Q: What does LDA give for La2Cu2GeSn [P-6m2]?
A: The formation energy is -0.6 eV/atom.

Task: estimate the MACE-MPA-0 (machine-learned potential) result for Ta2Nb4C3N3 [P3m1].
Answer: formation energy -0.8 eV/atom

Q: What does r²SCAN+D3(BJ) give for Li2InYSe4 [P2/m] (remark: doubtful: it includes the strain energy of another functional's geometry)?
A: The formation energy is -1.5 eV/atom.

Task: estimate the LDA result for TiRh2Zn [Fm-3m] (remark: doubtful: it includes the strain energy of another functional's geometry).
Answer: formation energy -0.8 eV/atom

Q: What does r2SCAN give for TiPtAl [P63/mmc]?
A: The formation energy is -1.0 eV/atom.

Task: estimate the PET-OMAD-S (machine-learned potential) result for Mo2Pd5Ir [Amm2].
Answer: formation energy -0.1 eV/atom

Task: estimate the HSE06 result for Ga3Al2P4Sb [R3m].
Answer: formation energy -0.5 eV/atom

Q: What does SCAN give for InSbGeTe4 [R3m] (remark: doubtful: it includes the strain energy of another functional's geometry)?
A: The formation energy is -0.2 eV/atom.

Task: estimate the PBEsol result for V2Al [Cmcm].
Answer: formation energy -0.1 eV/atom

Q: What does N12 give for Au2Ga2P2SbAs [P2]?
A: The formation energy is 0.0 eV/atom.

Task: estimate the PET-OMAD-S (machine-learned potential) result for CaCu2S2 [P-3m1].
Answer: formation energy -1.0 eV/atom

Q: What does HSE06 give for Na2SnGeCl6 [R3]?
A: The formation energy is -1.3 eV/atom.

Q: What does LDA give for Ca3SbBr3 [Pm-3m] (remark: doubtful: it includes the strain energy of another functional's geometry)?
A: The formation energy is -1.9 eV/atom.

Q: What does vdW-DF3-opt2 give for ZrTiAg2Si4 [P4mm]?
A: The formation energy is -0.3 eV/atom.

Q: What does SCAN give for SrAuP [P-6m2] (remark: doubtful: it includes the strain energy of another functional's geometry)?
A: The formation energy is -1.1 eV/atom.

Task: estimate the PET-MAD-S 1.6+D3(BJ) (machine-learned potential) result for Na3AsS4 [I-43m].
Answer: formation energy -1.0 eV/atom

Task: estimate the MS-PBEl result for ordered In0.75Al0.25N [R3m].
Answer: formation energy -0.1 eV/atom

Q: What does HSE06 give for LiMnCl6 [C2/m] (remark: doubtful: it includes the strain energy of another functional's geometry)?
A: The formation energy is -0.9 eV/atom.

Q: What does PBEsol+D3 give for AuIn2AsTe2 [I-4m2]?
A: The formation energy is -0.1 eV/atom.

Q: What does HSE06 give for Sn2CdS2Se [P3m1]?
A: The formation energy is -0.4 eV/atom.

Task: estimate the PBEsol result for HfTa3Ti6Ir2 [R3m].
Answer: formation energy -0.4 eV/atom

Q: What does LDA give for LaYO2Te [I4mm]?
A: The formation energy is -3.3 eV/atom.

Task: estimate the rVV10 result for Cu2MoBr6 [R-3] (remark: doubtful).
Answer: formation energy -0.7 eV/atom

Q: What does PBEsol give for Cd4ZnSe2Te3 [R3m]?
A: The formation energy is -0.4 eV/atom.